compound; space group; method; remark; total magnetic moment per atom [Bohr magnetons per atom]
BiInNb4; No. 99; r2SCAN+rVV10; -; 0.00
GaHfOSe2; R3m; r2SCAN; -; 0.00
InSe2; No. 12; r2SCAN+rVV10; -; 0.00
La2ZnO4; Cmce; r2SCAN; -; 0.00
cubic perovskite cesium trifluorostannate; -; r2SCAN; -; 0.00
In5CuTe8; No. 111; r2SCAN+rVV10; -; 0.00
MnNbSb; No. 129; r2SCAN; -; 0.00
Cu11Ba; No. 141; r2SCAN; -; 0.00
Ni8Ge7Si; No. 6; r2SCAN; -; 0.00
hermannroseite (CaCuPO5H); -; r2SCAN; the magnetic order is undecided; 0.11
Pt7Fe2; No. 162; r2SCAN; -; 1.02
Si15O8N14; No. 9; r2SCAN; -; 0.00